Calculations on FeCo4Al5 (#123) with r2SCAN yield a root-mean-square displacement of iron along the c axis at 298 K of 0.059 angstrom, a 298 K rms displacement ⟨u_⊥c²⟩^(1/2) of iron atoms of 0.066 angstrom, a root-mean-square displacement of cobalt along the c axis at 298 K of 0.060 angstrom, a 298 K rms displacement ⟨u_⊥c²⟩^(1/2) of cobalt atoms of 0.057 angstrom, a root-mean-square displacement of aluminum along the c axis at 298 K of 0.065 angstrom and a 298 K rms displacement ⟨u_⊥c²⟩^(1/2) of aluminum atoms of 0.061 angstrom.
Calculations on RbAl(NH2)4 (#85) with r2SCAN+rVV10 yield a root-mean-square displacement of rubidium along the c axis at 298 K of 0.218 angstrom, a 298 K rms displacement ⟨u_⊥c²⟩^(1/2) of rubidium atoms of 0.145 angstrom, a root-mean-square displacement of aluminum along the c axis at 298 K of 0.123 angstrom, a 298 K rms displacement ⟨u_⊥c²⟩^(1/2) of aluminum atoms of 0.115 angstrom, a root-mean-square displacement of nitrogen along the c axis at 298 K of 0.144 angstrom and a 298 K rms displacement ⟨u_⊥c²⟩^(1/2) of nitrogen atoms of 0.154 angstrom.
Calculations on LiTbO2 (#62) with r2SCAN yield an rms displacement u_rms of Li along [100] at T = 298 K of 0.106 angstrom, a b-axis RMS displacement of Li at 298 K of 0.144 angstrom, a root-mean-square displacement of lithium along the c axis at 298 K of 0.093 angstrom, an rms displacement u_rms of Tb along [100] at T = 298 K of 0.066 angstrom, a b-axis RMS displacement of Tb at 298 K of 0.062 angstrom and a root-mean-square displacement of terbium along the c axis at 298 K of 0.073 angstrom.
Calculations on CaRuO4 (#2) with r2SCAN yield an rms displacement u_rms of Ca along [100] at T = 298 K of 0.097 angstrom, a b-axis RMS displacement of Ca at 298 K of 0.088 angstrom, a root-mean-square displacement of calcium along the c axis at 298 K of 0.087 angstrom, an rms displacement u_rms of Ru along [100] at T = 298 K of 0.075 angstrom, a b-axis RMS displacement of Ru at 298 K of 0.075 angstrom and a root-mean-square displacement of ruthenium along the c axis at 298 K of 0.081 angstrom.
With r2SCAN+U+rVV10, we obtain for vivianite-type Ni3(PO4)2·8H2O an rms displacement u_rms of Ni along [100] at T = 298 K of 0.081 angstrom, a b-axis RMS displacement of Ni at 298 K of 0.084 angstrom, a root-mean-square displacement of nickel along the c axis at 298 K of 0.077 angstrom, an rms displacement u_rms of H along [100] at T = 298 K of 0.166 angstrom, a b-axis RMS displacement of H at 298 K of 0.161 angstrom and a root-mean-square displacement of hydrogen along the c axis at 298 K of 0.145 angstrom.
Calculations on BaMg2(AsO4)2 (R-3) with r2SCAN yield a root-mean-square displacement of oxygen along the c axis at 298 K of 0.099 angstrom and a 298 K rms displacement ⟨u_⊥c²⟩^(1/2) of oxygen atoms of 0.086 angstrom.
With r2SCAN+U, we obtain for SrCaVF6 (#163) a root-mean-square displacement of fluorine along the c axis at 298 K of 0.147 angstrom and a 298 K rms displacement ⟨u_⊥c²⟩^(1/2) of fluorine atoms of 0.130 angstrom.
Calculations on rhombohedral gadolinium oxyfluoride with r2SCAN yield a root-mean-square displacement of gadolinium along the c axis at 298 K of 0.065 angstrom, a 298 K rms displacement ⟨u_⊥c²⟩^(1/2) of gadolinium atoms of 0.064 angstrom, a root-mean-square displacement of oxygen along the c axis at 298 K of 0.077 angstrom, a 298 K rms displacement ⟨u_⊥c²⟩^(1/2) of oxygen atoms of 0.075 angstrom, a root-mean-square displacement of fluorine along the c axis at 298 K of 0.087 angstrom and a 298 K rms displacement ⟨u_⊥c²⟩^(1/2) of fluorine atoms of 0.091 angstrom.
With r2SCAN, we obtain for K2Mg(H2P2O7)2·2H2O (#2) an rms displacement u_rms of H along [100] at T = 298 K of 0.179 angstrom, a b-axis RMS displacement of H at 298 K of 0.173 angstrom, a root-mean-square displacement of hydrogen along the c axis at 298 K of 0.164 angstrom, an rms displacement u_rms of P along [100] at T = 298 K of 0.102 angstrom, a b-axis RMS displacement of P at 298 K of 0.114 angstrom and a root-mean-square displacement of phosphorus along the c axis at 298 K of 0.104 angstrom.
With r2SCAN, we obtain for Ba2PO3N (#62) an rms displacement u_rms of Ba along [100] at T = 298 K of 0.083 angstrom, a b-axis RMS displacement of Ba at 298 K of 0.094 angstrom, a root-mean-square displacement of barium along the c axis at 298 K of 0.096 angstrom, an rms displacement u_rms of P along [100] at T = 298 K of 0.070 angstrom, a b-axis RMS displacement of P at 298 K of 0.074 angstrom and a root-mean-square displacement of phosphorus along the c axis at 298 K of 0.073 angstrom.
Calculations on rubidium tetrafluoroberyllate (#62) with r2SCAN yield an rms displacement u_rms of F along [100] at T = 298 K of 0.142 angstrom, a b-axis RMS displacement of F at 298 K of 0.155 angstrom and a root-mean-square displacement of fluorine along the c axis at 298 K of 0.153 angstrom.
Calculations on NH4Be2(BO3)F2 (R3) with r2SCAN+rVV10 yield a root-mean-square displacement of boron along the c axis at 298 K of 0.116 angstrom, a 298 K rms displacement ⟨u_⊥c²⟩^(1/2) of boron atoms of 0.063 angstrom, a root-mean-square displacement of oxygen along the c axis at 298 K of 0.149 angstrom, a 298 K rms displacement ⟨u_⊥c²⟩^(1/2) of oxygen atoms of 0.064 angstrom, a root-mean-square displacement of fluorine along the c axis at 298 K of 0.118 angstrom and a 298 K rms displacement ⟨u_⊥c²⟩^(1/2) of fluorine atoms of 0.137 angstrom.
Calculations on apatite-type Ba5V3O12F with r2SCAN yield a root-mean-square displacement of barium along the c axis at 298 K of 0.091 angstrom, a 298 K rms displacement ⟨u_⊥c²⟩^(1/2) of barium atoms of 0.101 angstrom, a root-mean-square displacement of vanadium along the c axis at 298 K of 0.083 angstrom, a 298 K rms displacement ⟨u_⊥c²⟩^(1/2) of vanadium atoms of 0.083 angstrom, a root-mean-square displacement of oxygen along the c axis at 298 K of 0.115 angstrom and a 298 K rms displacement ⟨u_⊥c²⟩^(1/2) of oxygen atoms of 0.124 angstrom.
With r2SCAN, we obtain for ScFe6Ga6 (#71) an rms displacement u_rms of Sc along [100] at T = 298 K of 0.087 angstrom, a b-axis RMS displacement of Sc at 298 K of 0.103 angstrom, a root-mean-square displacement of scandium along the c axis at 298 K of 0.086 angstrom, an rms displacement u_rms of Fe along [100] at T = 298 K of 0.063 angstrom, a b-axis RMS displacement of Fe at 298 K of 0.068 angstrom and a root-mean-square displacement of iron along the c axis at 298 K of 0.063 angstrom.
With r2SCAN+rVV10, we obtain for BiSiTe3 (P-31m) a root-mean-square displacement of bismuth along the c axis at 298 K of 0.161 angstrom, a 298 K rms displacement ⟨u_⊥c²⟩^(1/2) of bismuth atoms of 0.122 angstrom, a root-mean-square displacement of silicon along the c axis at 298 K of 0.131 angstrom, a 298 K rms displacement ⟨u_⊥c²⟩^(1/2) of silicon atoms of 0.116 angstrom, a root-mean-square displacement of tellurium along the c axis at 298 K of 0.136 angstrom and a 298 K rms displacement ⟨u_⊥c²⟩^(1/2) of tellurium atoms of 0.126 angstrom.
With r2SCAN+U, we obtain for TlCrF4 (C2/c) an rms displacement u_rms of F along [100] at T = 298 K of 0.128 angstrom, a b-axis RMS displacement of F at 298 K of 0.120 angstrom and a root-mean-square displacement of fluorine along the c axis at 298 K of 0.129 angstrom.
Calculations on ordered Mg0.5Hg0.5S (#8) with r2SCAN yield an rms displacement u_rms of S along [100] at T = 298 K of 0.135 angstrom, a b-axis RMS displacement of S at 298 K of 0.124 angstrom and a root-mean-square displacement of sulfur along the c axis at 298 K of 0.139 angstrom.
With r2SCAN+U, we obtain for Fe(TeO3)F (#14) an rms displacement u_rms of O along [100] at T = 298 K of 0.104 angstrom, a b-axis RMS displacement of O at 298 K of 0.104 angstrom, a root-mean-square displacement of oxygen along the c axis at 298 K of 0.091 angstrom, an rms displacement u_rms of F along [100] at T = 298 K of 0.094 angstrom, a b-axis RMS displacement of F at 298 K of 0.097 angstrom and a root-mean-square displacement of fluorine along the c axis at 298 K of 0.109 angstrom.
Calculations on MgGa2Se4 (R-3m) with r2SCAN+rVV10 yield a root-mean-square displacement of magnesium along the c axis at 298 K of 0.148 angstrom, a 298 K rms displacement ⟨u_⊥c²⟩^(1/2) of magnesium atoms of 0.128 angstrom, a root-mean-square displacement of gallium along the c axis at 298 K of 0.129 angstrom, a 298 K rms displacement ⟨u_⊥c²⟩^(1/2) of gallium atoms of 0.106 angstrom, a root-mean-square displacement of selenium along the c axis at 298 K of 0.126 angstrom and a 298 K rms displacement ⟨u_⊥c²⟩^(1/2) of selenium atoms of 0.111 angstrom.
With r2SCAN, we obtain for SrCaCuO3 (C2/m) an rms displacement u_rms of Sr along [100] at T = 298 K of 0.067 angstrom, a b-axis RMS displacement of Sr at 298 K of 0.075 angstrom, a root-mean-square displacement of strontium along the c axis at 298 K of 0.074 angstrom, an rms displacement u_rms of Ca along [100] at T = 298 K of 0.072 angstrom, a b-axis RMS displacement of Ca at 298 K of 0.084 angstrom and a root-mean-square displacement of calcium along the c axis at 298 K of 0.077 angstrom.
Calculations on Ca3Se2S (#71) with r2SCAN+rVV10 yield an rms displacement u_rms of Ca along [100] at T = 298 K of 0.092 angstrom, a b-axis RMS displacement of Ca at 298 K of 0.093 angstrom, a root-mean-square displacement of calcium along the c axis at 298 K of 0.092 angstrom, an rms displacement u_rms of Se along [100] at T = 298 K of 0.088 angstrom, a b-axis RMS displacement of Se at 298 K of 0.086 angstrom and a root-mean-square displacement of selenium along the c axis at 298 K of 0.087 angstrom.
Calculations on K2SiP2 (#72) with r2SCAN+rVV10 yield an rms displacement u_rms of P along [100] at T = 298 K of 0.131 angstrom, a b-axis RMS displacement of P at 298 K of 0.123 angstrom and a root-mean-square displacement of phosphorus along the c axis at 298 K of 0.104 angstrom.
Calculations on BaAl2Se2S2 (#66) with r2SCAN+rVV10 yield an rms displacement u_rms of Ba along [100] at T = 298 K of 0.137 angstrom, a b-axis RMS displacement of Ba at 298 K of 0.102 angstrom, a root-mean-square displacement of barium along the c axis at 298 K of 0.110 angstrom, an rms displacement u_rms of Al along [100] at T = 298 K of 0.085 angstrom, a b-axis RMS displacement of Al at 298 K of 0.113 angstrom and a root-mean-square displacement of aluminum along the c axis at 298 K of 0.113 angstrom.
Calculations on Ba2TiSe4 (#11) with r2SCAN+rVV10 yield an rms displacement u_rms of Ba along [100] at T = 298 K of 0.124 angstrom, a b-axis RMS displacement of Ba at 298 K of 0.134 angstrom, a root-mean-square displacement of barium along the c axis at 298 K of 0.107 angstrom, an rms displacement u_rms of Ti along [100] at T = 298 K of 0.107 angstrom, a b-axis RMS displacement of Ti at 298 K of 0.107 angstrom and a root-mean-square displacement of titanium along the c axis at 298 K of 0.102 angstrom.